DFT results

Task: estimate the r2SCAN ΔSCF on r2SCAN+rVV10 geometries result for a C atom (in a molecule with no bond to the surface; bonded to 2 H and 2 C; one of 2 alike) of intact adsorbed BuNH2 on hydroxylated α-Al2O3(0001), with 15.3 bridging OH per nm² (coverage 0.73 per nm²) (remark: not checked against measurements).
Answer: core-level C 1s binding-energy shift (relative to C bonded to 2 H and 2 C in gaseous BuNH2, a mean over 2 such atoms) -0.93 eV, initial-state part of the C 1s shift (relative to C bonded to 2 H and 2 C in gaseous BuNH2, a mean over 2 such atoms) -0.07 eV and final-state (screening) part of the C 1s shift (relative to C bonded to 2 H and 2 C in gaseous BuNH2, a mean over 2 such atoms) -0.86 eV